At the r2SCAN on r2SCAN+rVV10 geometries level, a surface N atom (bonded to 2 H and Si, and to Zn of the adsorbate; donating 2 H bonds to N; level with the adsorbate-free surface's top heavy atom) beside intact adsorbed ZnEt2 on (101̄0) surface of β-Si₃N₄ with NH₂ and NH coverages of 4.5 and 4.5 nm⁻² (adsorbate coverage of 0.76 per nm²) shows a ground-state QTAIM charge of N of -1.68 e and a Bader charge of N with the core hole (hole charge included) of -1.48 e.

According to DFT-r2SCAN, the Ga_Al–Si_Al complex in w-AlN (in the q = +1 charge state) has a Bader effective charge of an individual N atom at a distance of 1.1 Å from the defect center of -2.22 e, a N Bader charge (mean of 2 atoms, 2.4 Å from defect centre) of -2.39 e, a N Bader charge (mean of 2 atoms, 2.5 Å from defect centre) of -2.21 e, a Bader effective charge of an individual Al atom at a distance of 2.6 Å from the defect center of 2.41 e, a Bader effective charge of an individual N atom at a distance of 3.2 Å from the defect center of -2.39 e and a Bader effective charge of an individual N atom at a distance of 3.3 Å from the defect center of -2.20 e.